Calculated properties

formula; symmetry; case; method; remark; result
baddeleyite-type HfO2; -; complex of an interstitial N atom and an interstitial H atom, in its lowest form at each charge; DFT-HSE06; "the pair may not be bound; not checked against measurements"; "ε(+2/+3) − Ev 1.85 eV; pressure derivative of the (+3/+2) level position above the valence-band maximum -16 meV/GPa; pressure derivative of the (+3/+2) level depth below the conduction-band minimum 16 meV/GPa"
the gas-phase ion-pair formation e⁻ + MoOBr → MoO⁺ + Br⁻ + e⁻; -; -; ωB97M-V//ωB97X-D3(BJ); "not checked against measurements; a ground state's spin is unsure"; thermochemical threshold at 0 K 8.34 eV
InGaZnO4 in a low-density amorphous state at 5.53 g/cm³; -; "In atom (bonded to 6 O; 2.59 Å from the defect) at an O vacancy (charge +2; the missing O was bonded to 2 In, 1 Ga and 1 Zn; nearest metals Zn at 2.2 Å, In at 2.5 Å, In at 2.6 Å, Ga at 3.0 Å and Ga at 3.3 Å)"; DFT-r2SCAN; "not checked against measurements; a learned potential made the glass; includes a lasting rearrangement of the glass; without the cell's charged background, about 0.2 eV higher per unit of positive charge; with the core hole its sign may differ"; "In 1s binding energy shift without final-state effects, relative to the In average in the defect-free film -0.29 eV; In 1s binding energy shift without final-state effects, relative to the same atom in the absence of the defect -0.47 eV"
gas-phase dissociative electron attachment e⁻ + Co(CO)(NO)(NCMe) → Co(CO)(NO)⁻ + MeCN; -; NCMe: acetonitrile; ωB97M-V//ωB97X-D3(BJ); "not checked against measurements; spin-contaminated"; thermochemical threshold at 0 K -0.44 eV
adsorbate-free W(110) surface; -; ordered monolayer of the thiol C8H18S (R-SH → RS* + ½ H2, R = octyl), 4.72 molecules per nm², 1 per cell; BEEF-vdW on rev-vdW-DF2 geometries; "this kind of calculation missed its lab check; such changes were mostly too negative"; ΔWF upon coating -1.96 eV
gas-phase dissociative ionization e⁻ + ZrCl(OMe)2 → ZrCl(OMe) + OCH3⁺ (rearranged) + 2 e⁻; -; -; CCSD(T)//ωB97X-D3(BJ); "not checked against measurements; a ground state's spin is unsure"; thermochemical threshold at 0 K 12.50 eV
amorphous In-Ga-Zn oxide (In:Ga:Zn = 1:3:6); -; "Zn atom (bonded to 4 O; 2.75 Å from the defect) at interstitial H (charge -1; as a hydroxyl; nearest metals Zn at 2.4 Å, Zn at 2.4 Å, In at 2.6 Å, Zn at 2.7 Å and Zn at 2.7 Å)"; DFT-r2SCAN; "such values missed their lab check; a learned potential made the glass; metals trap two of the electrons, and in HSE06 such forms are almost never as stable as charge +1"; "⁶⁷Zn quadrupolar coupling constant C_Q 25.2 MHz; ηQ 0.44"
5-layer stack of BN in Ab Bc Cb Bc Ca stacking; -; sites lettered from the bottom, anions in capitals; rev-vdW-DF2; not checked against measurements; "lattice constant (fixed at the monolayer value) 2.509 Å; Eb per interface 21.24 meV/Å^2; potential step (top vacuum minus bottom vacuum) 276.4 mV; vertical 2D polarization (up is positive) 2.447 pC/m"
gaseous dimethylsilane (SiH2Me2); -; Si atom (bonded to 2 H and 2 C), isolated molecule; r2SCAN on r2SCAN+rVV10 geometries; -; "ground-state q_Bader(Si) 2.70 e; Si Bader charge (core-hole state, incl. hole charge) 1.75 e"
wurtzite GaN alloyed with Sc at 25% of the cation sites; -; (0001) film at +1% biaxial strain, one quasi-random Ga36Sc12N48 cell, lowest unconstrained path found for polarization reversal in 48 formula units; DFT-PBEsol; not checked against measurements; polarization switching barrier 84.7 meV per formula unit
amorphous SiO2 with 4.1 OH per nm²; -; "reaction [C2H3O2]* + MoCl5 → Cl* + [C2H3O2]MoCl4 at a full inhibitor layer of acetic acid (bound by AcOH + OH* → C2H3O2* + H2O; 3.4 per nm²), 1.45 nm² cell, gas at 10 Pa"; transition-state theory on HSE06-D3(BJ)//r2SCAN+rVV10; "not checked against measurements; from a constrained structure, not a true saddle; one patch of a glass that a learned potential made; the slab has a lower form; with estimated vibrations"; "Arrhenius activation energy of the reaction from the adsorbed state at 400 °C 1.79 eV; decadic logarithm of the rate coefficient in s⁻¹ for reaction out of the adsorbed state at 400 °C -0.2; log10(k_rev/s⁻¹) at 400 °C 2.0; log10 of the reaction probability per impingement at T = 400 °C -9.5"
amorphous In-Ga-Zn-O (In:Ga:Zn = 1:3:2); -; "O atom (bonded to 1 In, 2 Ga and 1 Zn; 3.75 Å from the defect) at interstitial H (charge +1; as a hydroxyl; nearest metals Zn at 2.4 Å, Zn at 2.5 Å, Ga at 2.6 Å, Zn at 2.7 Å and In at 2.7 Å)"; LAK on r2SCAN geometries; "such values missed their lab check; a learned potential made the glass"; ¹⁷O quadrupolar coupling constant C_Q -1.50 MHz
Pd2Si; P-62m; suspended (10-10)-oriented film, 0.56 nm in thickness,, 7 atomic layers, both faces Pd-terminated and cut 0.34 Å above the next Si layer, 300 K, current along [1-210]; DFT-r2SCAN; not checked against measurements; "ballistic-limit G/W 2.62 G₀/nm; area-normalized ballistic conductance 0.361 ×10¹⁵ S/m²; ballistic conductance per unit area normalised by its bulk value 1.01; (σ/τ)/(σ/τ)_bulk at equal constant τ 0.671"
gaseous GeF4(SMe2); -; name: (dimethyl sulfide)tetrafluorogermanium; ωB97X-D3(BJ); -; "minimum Ge–F distance between central atom and ligand 1.724 Å; longest Ge(center)–F(ligand) distance 1.732 Å; R_Ge–S 2.496 Å; smallest F–Ge–F bond angle 97 deg; largest angle subtended at Ge by two F atoms 123 deg; smallest F–Ge–S bond angle 81 deg"
Si2ON2; Cmc21; Mo on Si's site; DFT-r2SCAN; the spin is unsure; "μ_Mo in the PAW sphere at defect charge state q = 0 1.62 μ_B; μ_Mo in the PAW sphere at defect charge state q = -2 1.57 μ_B; μ_Mo in the PAW sphere at defect charge state q = -3 0.73 μ_B"
CH2CHCH2O adsorbed on Cu(111); -; -; rev-vdW-DF2; -; "shortest O–Cu bond length between adsorbate and surface 2.01 Å; maximum C-H bond length within the adsorbate 1.10 Å; longest C-C bond length in the adsorbate 1.50 Å; d_C–O of the adsorbed species 1.44 Å"